Computed values

crystal	space group	case	functional	result
tetragonal PtCu2Zn5 intermetallic	I4/mmm	-	r²SCAN	states at the Fermi level per eV per atom of its element (Pt 5d) 0.20; states at the Fermi level per eV per atom of its element (Cu 3d) 0.066; states at the Fermi level per eV per atom of its element (Zn 3d) 0.007
tetragonal Fe5Ta2SiB2	P4/mbm	57Fe Mössbauer resonance	r²SCAN	mean isomer shift against α-iron -0.02 mm/s
cubic Ta2MoRh intermetallic	Fm-3m	-	r²SCAN	bulk modulus 250 GPa
Zr2B3	Cmcm	-	r²SCAN	plasma frequency 4.07 eV; rms Fermi velocity 4.63 ×10⁵ m/s; resistivity times mean free path 15.2 ×10⁻¹⁶ Ω m²; lowest plasma frequency 3.41 eV; highest plasma frequency 5.00 eV; resistivity times mean free path along best axis 9.89 ×10⁻¹⁶ Ω m²